Compound & Space group & Theory & Remark & Result \\
\hline
CaCrO(AsO4) & C2/c & r2SCAN+U & - & bandgap pressure coefficient α$_{P}$ 13.9 meV/GPa; calculated volumetric deformation potential of the energy gap -1.59 eV; calculated logarithmic volume derivative of the minimum direct bandgap -1.84 eV; volume dependence of the magnetic moment, ∂ln m/∂ln V 0.14; inverse volume compressibility 115 GPa \\
La$_{6}$MgGe$_{2}$Se$_{14}$ & P3 & r2SCAN+rVV10 & - & bandgap pressure coefficient α$_{P}$ -36.2 meV/GPa; calculated volumetric deformation potential of the energy gap 2.07 eV; calculated logarithmic volume derivative of the minimum direct bandgap 1.29 eV; inverse volume compressibility 57.3 GPa \\
double perovskite Sm$_{2}$NiMnO$_{6}$ & - & r2SCAN+U & 4f levels left out; 4f moments left out & bandgap pressure coefficient α$_{P}$ 9.4 meV/GPa; calculated volumetric deformation potential of the energy gap -1.74 eV; volume dependence of the magnetic moment, ∂ln m/∂ln V 0.24; inverse volume compressibility 185 GPa \\
Rb$_{3}$Bi$_{5}$Cu$_{2}$S$_{10}$ & Pnnm & r2SCAN+rVV10 & - & bandgap pressure coefficient α$_{P}$ 43.6 meV/GPa; calculated volumetric deformation potential of the energy gap -1.63 eV; calculated logarithmic volume derivative of the minimum direct bandgap -1.62 eV; inverse volume compressibility 37.5 GPa \\
Rb2CeAg2Se4 & C2/m & r2SCAN+rVV10 & - & bandgap pressure coefficient α$_{P}$ 18.0 meV/GPa; calculated volumetric deformation potential of the energy gap -0.63 eV; calculated logarithmic volume derivative of the minimum direct bandgap -0.64 eV; inverse volume compressibility 35.2 GPa \\
CrSnGeO$_{6}$ & P4$_{2}$nm & r2SCAN+U & - & bandgap pressure coefficient α$_{P}$ 8.0 meV/GPa; calculated volumetric deformation potential of the energy gap -1.89 eV; calculated logarithmic volume derivative of the minimum direct bandgap -1.84 eV; volume dependence of the magnetic moment, ∂ln m/∂ln V 0.67; inverse volume compressibility 236 GPa \\
TiNb$_{2}$O$_{7}$ (titanium niobate) & Cm & r²SCAN & - & bandgap pressure coefficient α$_{P}$ 1.4 meV/GPa; calculated volumetric deformation potential of the energy gap -0.25 eV; inverse volume compressibility 177 GPa \\
Gd$_{3}$NiAlS$_{7}$ & P6$_{3}$ & r²SCAN & - & bandgap pressure coefficient α$_{P}$ -23.0 meV/GPa; calculated volumetric deformation potential of the energy gap 1.52 eV; calculated logarithmic volume derivative of the minimum direct bandgap 1.09 eV; volume dependence of the magnetic moment, ∂ln m/∂ln V 0.03; inverse volume compressibility 66.0 GPa \\
AgMg$_{2}$WO$_{6}$ & P2$_{1}$/c & r²SCAN & - & bandgap pressure coefficient α$_{P}$ 4.0 meV/GPa; calculated volumetric deformation potential of the energy gap -0.53 eV; calculated logarithmic volume derivative of the minimum direct bandgap -0.51 eV; volume dependence of the magnetic moment, ∂ln m/∂ln V 0.45; inverse volume compressibility 131 GPa \\
MgIn2Te4 & P-42m & r2SCAN+rVV10 & - & bandgap pressure coefficient α$_{P}$ 50.1 meV/GPa; calculated volumetric deformation potential of the energy gap -1.49 eV; calculated logarithmic volume derivative of the minimum direct bandgap -1.49 eV; inverse volume compressibility 29.8 GPa \\
AgCoScF$_{6}$ & P$\bar{3}$1c & r2SCAN+U & - & bandgap pressure coefficient α$_{P}$ -47.9 meV/GPa; calculated volumetric deformation potential of the energy gap 2.05 eV; calculated logarithmic volume derivative of the minimum direct bandgap 2.05 eV; volume dependence of the magnetic moment, ∂ln m/∂ln V 0.00; inverse volume compressibility 42.8 GPa \\
Y2MgRhO6 & P21/c & r²SCAN & - & bandgap pressure coefficient α$_{P}$ -3.9 meV/GPa; calculated volumetric deformation potential of the energy gap 0.69 eV; calculated logarithmic volume derivative of the minimum direct bandgap 0.70 eV; volume dependence of the magnetic moment, ∂ln m/∂ln V 0.40; inverse volume compressibility 178 GPa \\
C$_{8}$H$_{18}$N$_{2}$O$_{4}$ & P$\bar{1}$ & r2SCAN+rVV10 & - & bandgap pressure coefficient α$_{P}$ -34.2 meV/GPa; calculated volumetric deformation potential of the energy gap 0.57 eV; calculated logarithmic volume derivative of the minimum direct bandgap 0.99 eV; inverse volume compressibility 16.8 GPa \\
C$_{6}$H$_{18}$Cl$_{4}$MnN$_{2}$ & P2$_{1}$/c & r2SCAN+rVV10 & - & bandgap pressure coefficient α$_{P}$ -67.9 meV/GPa; calculated volumetric deformation potential of the energy gap 1.32 eV; calculated logarithmic volume derivative of the minimum direct bandgap 1.20 eV; volume dependence of the magnetic moment, ∂ln m/∂ln V 0.12; inverse volume compressibility 19.5 GPa \\
ZnInGaSe$_{2}$S$_{2}$ & C2 & r²SCAN & - & bandgap pressure coefficient α$_{P}$ 61.5 meV/GPa; calculated volumetric deformation potential of the energy gap -2.57 eV; calculated logarithmic volume derivative of the minimum direct bandgap -2.57 eV; inverse volume compressibility 41.7 GPa \\
BaGeIrO$_{6}$ & P312 & r²SCAN & - & bandgap pressure coefficient α$_{P}$ -6.3 meV/GPa; calculated volumetric deformation potential of the energy gap 0.63 eV; calculated logarithmic volume derivative of the minimum direct bandgap 0.42 eV; volume dependence of the magnetic moment, ∂ln m/∂ln V 0.06; inverse volume compressibility 101 GPa \\